Cu3AsS4 [P-43m], at the r2SCAN equilibrium geometry by DFT-r2SCAN → ballistic-limit conductance per cross-sectional area, current crossing the (001) plane 0.180 ×10¹⁵ S/m², ballistic-limit conductance per cross-sectional area, current crossing the (110) plane 0.184 ×10¹⁵ S/m², ballistic-limit conductance per cross-sectional area, current crossing the (111) plane 0.180 ×10¹⁵ S/m²
Hf3AlN [Cmcm], crystal structure from r2SCAN, cell edges a, c, b in order of increasing length by r2SCAN + SOC → ballistic-limit conductance per cross-sectional area, current crossing the (111) plane 0.670 ×10¹⁵ S/m²
SrRu2As2 [I4/mmm], r2SCAN structure by DFT-HSE06 → ballistic-limit conductance per cross-sectional area, current crossing the (001) plane 0.290 ×10¹⁵ S/m², ballistic-limit conductance per cross-sectional area, current crossing the (100) plane 0.294 ×10¹⁵ S/m², ballistic-limit conductance per cross-sectional area, current crossing the (110) plane 0.290 ×10¹⁵ S/m², ballistic-limit conductance per cross-sectional area, current crossing the (101) plane 0.306 ×10¹⁵ S/m², ballistic-limit conductance per cross-sectional area, current crossing the (111) plane 0.296 ×10¹⁵ S/m²
Li3Pd [Fm-3m], at the r2SCAN equilibrium geometry by LAK → ballistic-limit conductance per cross-sectional area, current crossing the (001) plane 0.590 ×10¹⁵ S/m², ballistic-limit conductance per cross-sectional area, current crossing the (110) plane 0.540 ×10¹⁵ S/m², ballistic-limit conductance per cross-sectional area, current crossing the (111) plane 0.576 ×10¹⁵ S/m²
LaAuCd [P-62m], at the r2SCAN equilibrium geometry by DFT-PBEsol → ballistic-limit conductance per cross-sectional area, current crossing the (0001) plane 0.530 ×10¹⁵ S/m², ballistic-limit conductance per cross-sectional area, current crossing the (10-10) plane 0.410 ×10¹⁵ S/m², ballistic-limit conductance per cross-sectional area, current crossing the (11-20) plane 0.408 ×10¹⁵ S/m², ballistic-limit conductance per cross-sectional area, current crossing the (10-11) plane 0.520 ×10¹⁵ S/m²
V2CAs [P63/mmc], r2SCAN structure by r2SCAN + SOC → ballistic-limit conductance per cross-sectional area, current crossing the (0001) plane 0.751 ×10¹⁵ S/m², ballistic-limit conductance per cross-sectional area, current crossing the (10-10) plane 0.592 ×10¹⁵ S/m², ballistic-limit conductance per cross-sectional area, current crossing the (11-20) plane 0.591 ×10¹⁵ S/m², ballistic-limit conductance per cross-sectional area, current crossing the (10-11) plane 0.600 ×10¹⁵ S/m²
fcc Cs, at the r2SCAN equilibrium geometry by DFT-PBEsol → ballistic-limit conductance per cross-sectional area, current crossing the (001) plane 0.227 ×10¹⁵ S/m², ballistic-limit conductance per cross-sectional area, current crossing the (110) plane 0.241 ×10¹⁵ S/m², ballistic-limit conductance per cross-sectional area, current crossing the (111) plane 0.235 ×10¹⁵ S/m²
TiRhSi [Pnma], r2SCAN structure, axes b < a < c by DFT-r2SCAN → ballistic-limit conductance per cross-sectional area, current crossing the (001) plane 0.528 ×10¹⁵ S/m², ballistic-limit conductance per cross-sectional area, current crossing the (100) plane 0.405 ×10¹⁵ S/m², ballistic-limit conductance per cross-sectional area, current crossing the (010) plane 0.513 ×10¹⁵ S/m², ballistic-limit conductance per cross-sectional area, current crossing the (110) plane 0.476 ×10¹⁵ S/m², ballistic-limit conductance per cross-sectional area, current crossing the (101) plane 0.482 ×10¹⁵ S/m², ballistic-limit conductance per cross-sectional area, current crossing the (011) plane 0.522 ×10¹⁵ S/m²